First-principles data

compound  method  result
rhombohedral Al<sub>2</sub>O<sub>3</sub>(0001) on top of trigonal HfS<sub>2</sub>(0001)  r2SCAN+rVV10 with HSE06 band edges  valence-band edge of Al<sub>2</sub>O<sub>3</sub> above that of HfS<sub>2</sub> -0.637 eV; conduction-band edge of Al<sub>2</sub>O<sub>3</sub> above that of HfS<sub>2</sub> 5.71 eV
cubic MgAl<sub>2</sub>O<sub>4</sub>(111) on top of monoclinic ScAl<sub>3</sub>N<sub>4</sub>(010) [wurtzite (11-20)]  r2SCAN+rVV10 with HSE06 band edges  valence-band edge of MgAl<sub>2</sub>O<sub>4</sub> above that of ScAl<sub>3</sub>N<sub>4</sub> -0.935 eV; conduction-band edge of MgAl<sub>2</sub>O<sub>4</sub> above that of ScAl<sub>3</sub>N<sub>4</sub> 1.29 eV
Fm-3m KCl(100) on I-42m Cu2CdSnTe4(001)  r2SCAN+rVV10 with HSE06 band edges  valence-band edge of KCl above that of Cu<sub>2</sub>CdSnTe<sub>4</sub> -3.25 eV; conduction-band edge of KCl above that of Cu<sub>2</sub>CdSnTe<sub>4</sub> 2.83 eV
cubic CdS(110) on top of tetragonal AlInP<sub>2</sub>(100) [zincblende (110)]  r2SCAN+rVV10 with HSE06 band edges  valence-band edge of CdS above that of AlInP<sub>2</sub> -0.911 eV; conduction-band edge of CdS above that of AlInP<sub>2</sub> -0.987 eV
apatite Ca<sub>5</sub>P<sub>3</sub>O<sub>12</sub>F(10-11) on top of tetragonal PbTiO<sub>3</sub>(100)  r2SCAN+rVV10 with HSE06 band edges  valence-band edge of Ca<sub>5</sub>P<sub>3</sub>O<sub>12</sub>F above that of PbTiO<sub>3</sub> -1.36 eV; conduction-band edge of Ca<sub>5</sub>P<sub>3</sub>O<sub>12</sub>F above that of PbTiO<sub>3</sub> 3.32 eV
tetragonal CaMoO<sub>4</sub>(101) on top of monoclinic In<sub>2</sub>Ge<sub>2</sub>O<sub>7</sub>(010)  r2SCAN+rVV10 with HSE06 band edges  valence-band edge of CaMoO<sub>4</sub> above that of In<sub>2</sub>Ge<sub>2</sub>O<sub>7</sub> 0.179 eV; conduction-band edge of CaMoO<sub>4</sub> above that of In<sub>2</sub>Ge<sub>2</sub>O<sub>7</sub> 1.12 eV
F-43m GaN(110) on F-43m ScAuSn(110)  r2SCAN+rVV10 with HSE06 band edges  valence-band edge of GaN above that of ScAuSn -2.75 eV; conduction-band edge of GaN above that of ScAuSn 0.0964 eV
Fm-3m BaS(100) on P42/m PdS(001)  r2SCAN+rVV10 with HSE06 band edges  valence-band edge of BaS above that of PdS -0.307 eV; conduction-band edge of BaS above that of PdS 1.88 eV
hexagonal CdS(10-10) on top of orthorhombic Ag<sub>3</sub>PSe<sub>4</sub>(010)  r2SCAN+rVV10 with HSE06 band edges  valence-band edge of CdS above that of Ag<sub>3</sub>PSe<sub>4</sub> -0.609 eV; conduction-band edge of CdS above that of Ag<sub>3</sub>PSe<sub>4</sub> 0.254 eV
cubic NaCl(100) on top of cubic ZnS(100), coincidence cell 2  r2SCAN+rVV10 with HSE06 band edges  valence-band edge of NaCl above that of ZnS -2.57 eV; conduction-band edge of NaCl above that of ZnS 0.716 eV
cubic CuI(110) on top of rhombohedral CuInO<sub>2</sub>(01-12)  r2SCAN+rVV10 with HSE06 band edges  valence-band edge of CuI above that of CuInO<sub>2</sub> 0.576 eV; conduction-band edge of CuI above that of CuInO<sub>2</sub> 1.45 eV
hexagonal Ba<sub>4</sub>Ta<sub>2</sub>O<sub>9</sub>(0001) on top of hexagonal perovskite Ba<sub>5</sub>Ta<sub>4</sub>O<sub>15</sub>(0001)  r2SCAN+rVV10 with HSE06 band edges  valence-band edge of Ba<sub>4</sub>Ta<sub>2</sub>O<sub>9</sub> above that of Ba<sub>5</sub>Ta<sub>4</sub>O<sub>15</sub> 0.159 eV; conduction-band edge of Ba<sub>4</sub>Ta<sub>2</sub>O<sub>9</sub> above that of Ba<sub>5</sub>Ta<sub>4</sub>O<sub>15</sub> 1.41 eV